Computed values

Compound  Symmetry  Method  Result
FeGa2O4  I41/amd  r²SCAN+U  K/μ 2.72; v_l 7.00 km/s; transverse sound velocity 3.48 km/s; average elastic wave velocity v_m 3.90 km/s; Debye temp. 529 K; lower limit of lattice thermal conductivity 1.6 W m⁻¹ K⁻¹
CdCuLi2F6  C2/c, no. 15  r²SCAN+U  local magnetic moment on Cu 0.81 Bohr magnetons
C20H28N4NiO14  P-1  r²SCAN+rVV10  m_h* along [110] 1.3 m_e
Ca4GeBi  C2/c, no. 15  DFT (r2SCAN)  plasma energy ħω_p 2.06 eV; r.m.s. Fermi speed 4.99 ×10⁵ m/s; product of resistivity and mean free path 66.6 ×10⁻¹⁶ Ω m²; smallest intraband plasma frequency 0.48 eV; largest principal plasma frequency 3.47 eV; figure of merit ρλ along the optimal transport axis 24.9 ×10⁻¹⁶ Ω m²